Simulation summary

Rb2GdYTe4 (space group P-3m1) / r²SCAN+rVV10 shifted to the HSE06 gap / calculated onset above band gap: 0.48 eV / onset of direct absorption at 10 per μm: 2.85 eV / direct absorption at 589 nm: 0.18 per μm / efficiency of an ideal solar cell 0.5 μm thick by direct absorption: 13.0 %
Mg5Au4Zn2 (space group C2/m) / r2SCAN meta-GGA / states at Fermi level with spin-orbit coupling: 0.23 per eV per atom
Ba2BiCuO6 (space group I4/mmm) / r2SCAN meta-GGA / permittivity at 633 nm (ε1): 0.30 / permittivity at 633 nm (ε2): 6.3
HfCr5P3 (space group P21/m) / r2SCAN meta-GGA / elastic constant (C44): 100 GPa / elastic constant (C55): 94.8 GPa / elastic constant (C66): 84.9 GPa / elastic constant (C15): 1.6 GPa / elastic constant (C25): 1.1 GPa / elastic constant (C35): -1.4 GPa